DFT results

- Rb2CoCrSe4 (Fddd): r2SCAN+rVV10 absolute value of eQV_zz/h at the cobalt nucleus 64.2 MHz, highest Co NQR frequency 12.9 MHz, principal component of the electric field gradient at the chromium site 2.17 ×10²¹ V/m², η of the EFG at Cr 0.43, absolute value of eQV_zz/h at the chromium nucleus 7.87 MHz, highest Cr NQR frequency 4.05 MHz
- Ti2Nb3Zn3 (#47): r2SCAN titanium 3d occupation number per atom 3.0, occupied Ti 3d band center relative to the Fermi level -1.47 eV, niobium 4d occupation number per atom 4.7, occupied Nb 4d band center relative to the Fermi level -1.81 eV, zinc 3d occupation number per atom 9.9, occupied Zn 3d band center relative to the Fermi level -7.23 eV
- Ca2ScRh5Ge2 (#127): r2SCAN germanium 4p occupation number per atom 2.9, occupied Ge 4p band center relative to the Fermi level -4.01 eV
- Rb3Y3HfS8 (R-3m): r2SCAN+rVV10 Hf–S nearest-neighbor distance 2.58 angstrom, Y–S nearest-neighbor distance 2.72 angstrom, Rb–S nearest-neighbor distance 3.29 angstrom